Calculated properties

At the RPA@PBEsol//r2SCAN+rVV10 level, Ga(CH3)3 on the clean Mo (110) face (non-dissociative adsorption, θ = 0.89 nm⁻²) (remark: not checked against measurements; at best metastable, as a reacted form is lower in r2SCAN+rVV10) shows an adsorption energy (negative if bound) of -1.44 eV.
At the HSE06-D3//r2SCAN+rVV10 level, Mo(CO)6 on an isolated monolayer of WSe2 (non-dissociative adsorption, θ = 0.66 nm⁻²) (remark: not checked against measurements) shows an adsorption energy (negative if bound) of -0.63 eV.
At the r2SCAN+rVV10 level, C2H6/TiN(100), clean surface (non-dissociative adsorption, θ = 0.86 nm⁻²) (remark: this method missed its lab check) shows an adsorption energy (negative if bound) of -0.33 eV.
According to ωB97M-V//r2SCAN+rVV10, adsorbed CH4 on 4H-SiC(0001):OH with every surface Si site bearing one OH (non-dissociative adsorption, θ = 1.02 nm⁻²) (remark: not checked against measurements; an idealized termination) has an adsorption energy (negative if bound) of -0.14 eV.